First-principles data

When chain-C6(ad) → CCCCC(ad) + C(ad) on the Si termination of CoSi2(111) (chain-C6: a chain of bare carbon atoms) is calculated with RPBE//rev-vdW-DF2 (remark: the surface itself rearranges), the activation barrier from the adsorbed reactant is 1.28 eV. We ran optB88-vdW//rev-vdW-DF2 on NH2* → NH* + H* on Ir(111) at a NH precoverage of 5.8 nm⁻² (slab cell with a surface area of 1.03 nm²) (remark: the same calculation in rev-vdW-DF2 missed its lab check on clean surfaces' barriers) and found that its activation barrier from the adsorbed reactant is 1.26 eV, its reverse activation barrier from the separately adsorbed products is 1.22 eV and its energy of the transition state less that on the clean surface, both relative to the gas is 0.84 eV. We ran rev-vdW-DF2 on Al(CH3)F* → Al(CH3)* + F* on Al/Ni-terminated NiAl(110) (remark: this method missed its lab check; the top lies below the separated reactants or products) and found that its activation barrier from the adsorbed reactant is 0.71 eV. When the reaction Ru(CO)* → Ru* + CO* on Al-terminated RuAl(100) is calculated with RPBE//rev-vdW-DF2, the activation barrier from the adsorbed reactant is 2.17 eV. When the dissociation of adsorbed CH3C(CH2)N into adsorbed CH3C(CH)N and H on Mo(321) is calculated with rev-vdW-DF2 (remark: this method missed its lab check), the activation barrier from the adsorbed reactant is 0.48 eV. We ran RPBE//rev-vdW-DF2 on the reaction Ru(tmm)(CO)3* → Ru(CH2C(CH)CH2)(CO)3* + H* on Ru(0001) precovered with 1.9 tmm per nm² (1.59 nm² cell, tmm: trimethylenemethane) and found that its activation barrier from the adsorbed reactant is 0.45 eV, its energy of the transition state relative to the gas-phase reactant is 0.29 eV and its energy of the transition state less that on the clean surface, both relative to the gas is 0.77 eV. We ran r2SCAN+rVV10//rev-vdW-DF2 on the reaction Mo(OH)N* → MoN* + OH* on Mo/N-terminated β-Mo2N(001) (remark: the same calculation in rev-vdW-DF2 missed its lab check) and found that its activation barrier from the adsorbed reactant is 1.39 eV. When the reaction RuCl* → Ru* + Cl* on Ru/Si-terminated CsCl-type RuSi(110) is calculated with rev-vdW-DF2 (remark: this method missed its lab check), the activation barrier from the adsorbed reactant is 0.86 eV. When SiClOH* → OH* + SiCl* on Si-terminated tetragonal WSi2(112) is calculated with r2SCAN+rVV10//rev-vdW-DF2 (remark: the same calculation in rev-vdW-DF2 missed its lab check), the activation barrier from the adsorbed reactant is 0.46 eV. When the dissociation of adsorbed CH2C(O)CH2O into adsorbed CH2C(O)CHO and H on Cu(111) is calculated with r2SCAN+rVV10//rev-vdW-DF2 (remark: the same calculation in rev-vdW-DF2 missed its lab check), the activation barrier from the adsorbed reactant is 1.08 eV. When HCHO_ads → CH2_ads + O_ads on aluminum-terminated theta-phase CuAl2(001) is calculated with rev-vdW-DF2 (remark: this method missed its lab check), the activation barrier from the adsorbed reactant is 0.67 eV and the energy of the transition state relative to the gas-phase reactant is -1.87 eV. We ran RPBE//rev-vdW-DF2 on the reaction N(CH3)2* → CH3N* + CH3* on Al-terminated γ-TiAl(110) and found that its activation barrier from the adsorbed reactant is 1.95 eV. We ran RPBE//rev-vdW-DF2 on the elementary step Ta(C2H5)F4* + * → Ta(C2H4)F4* + H* on Al3Ta(110) with Al termination (remark: the barrier may be too low, as DFT didn't follow the whole path) and found that its activation barrier from the adsorbed reactant is 0.77 eV. We ran rev-vdW-DF2 on the reaction AlI* → Al* + I* on Al-terminated Al3Ti(110) (remark: this method missed its lab check) and found that its activation barrier from the adsorbed reactant is 0.52 eV and its energy of the transition state relative to the gas-phase reactant is -1.68 eV. We ran RPBE//rev-vdW-DF2 on the decomposition of *COOH to *CO and *OH over ScSi(010) terminated by both Sc and Si (lattice constants c < a < b) (remark: the program warned about an electronic state; the saddle is mainly another motion than the bond's breaking) and found that its activation barrier from the adsorbed reactant is 0.35 eV. When the reaction CH2NH* → CH2* + NH* on Mo/Si-terminated tetragonal MoSi2(110) is calculated with optB88-vdW//rev-vdW-DF2 (remark: the same calculation in rev-vdW-DF2 missed its lab check), the activation barrier from the adsorbed reactant is 1.34 eV and the energy of the transition state relative to the gas-phase reactant is -0.74 eV. We ran rev-vdW-DF2 on the adsorbed-state dissociation Al(CH3CH(CH2)CH3)(CH2CHCH2)* → Al(CH2CHCH2)* + CH3CH(CH2)CH3* on CoAl(110) terminated by both Al and Co (remark: this method missed its lab check) and found that its activation barrier from the adsorbed reactant is 1.08 eV. When the reaction SiCH3* → CH3* + Si* on Co(0001) is calculated with RPBE//rev-vdW-DF2, the activation barrier from the adsorbed reactant is 1.65 eV. When the reaction CH2CHCH2* → CH2CHCH* + H* on Si-terminated PtSi(011) (axes b < a < c) is calculated with optB88-vdW//rev-vdW-DF2 (remark: the same calculation in rev-vdW-DF2 missed its lab check), the activation barrier from the adsorbed reactant is 1.10 eV. When the reaction CH3C(O)CHC(CH2)O* → CH3CCHC(CH2)O* + O* on Ni/Si-terminated NiSi(111) is calculated with rev-vdW-DF2 (remark: this method missed its lab check; the barrier may be far too high, as the path may not begin at the reactant's lowest pose), the activation barrier from the adsorbed reactant is 0.74 eV. We ran r2SCAN+rVV10//rev-vdW-DF2 on CH3CHCHC* → CH3CCHC* + H* on Al/Ir-terminated IrAl(110) (remark: the same calculation in rev-vdW-DF2 missed its lab check) and found that its activation barrier from the adsorbed reactant is 0.99 eV. We ran r2SCAN+rVV10//rev-vdW-DF2 on the reaction ZrI2* → ZrI* + I* on Si-terminated ZrSi2(021) (axes c < a < b) (remark: the same calculation in rev-vdW-DF2 missed its lab check) and found that its activation barrier from the adsorbed reactant is 0.66 eV. We ran optB88-vdW//rev-vdW-DF2 on the dissociation of adsorbed CHC into adsorbed C2 and H on W(110) (remark: the same calculation in rev-vdW-DF2 missed its lab check) and found that its activation barrier from the adsorbed reactant is 1.04 eV. We ran r2SCAN+rVV10//rev-vdW-DF2 on SiH2F* → SiHF* + H* on Si/Ti-terminated Ti5Si3(0001) (remark: the same calculation in rev-vdW-DF2 missed its lab check; run without spin, with rev-vdW-DF2's change with spin added; the program warned about an electronic state) and found that its activation barrier from the adsorbed reactant is 0.63 eV.